compound, case, functional, ionization potential (IP) [eV]
Bi2Te3 (bismuth telluride), free-standing 2D crystal, DFT-PBEsol, 5.4